First-principles data

MnP-type nickel monosilicide [Pnma], uniaxially strained by -1.2% along [001] by CHGNet 0.3.0 (machine-learned potential) -> softest optical mode frequency at q = 0 (negative if unstable) 81.85 cm-1